Simulation summary

r2SCAN meta-GGA predicts that Ba1 Ge1 O6 Sr1 Ti1 in F4̄3m has an EST(h⁺) of 0.23 eV and a hole polaron level above the VBM of 1.04 eV.
r2SCAN meta-GGA predicts that HfZrO4 in Pban has a volume of 11.2 Å³ per atom.